Simulation summary

tungsten thermal ALD on the W(110) surface by alternating WOCl₄ and (CH₃)₂NNH₂ pulses (doses: 10 Pa for 2 s then 100 Pa for 10 s, with 5 s purges) was studied in a mean-field microkinetic model on r2SCAN+rVV10//rev-vdW-DF2 (worse than guessing on published processes) (remark: this model missed its lab check; no growth of W, with solid WCl3 favoured; that may be false, as this functional puts deposition too far uphill), where its net W atom uptake per ALD cycle at 200 °C equals 0.00 atoms/nm².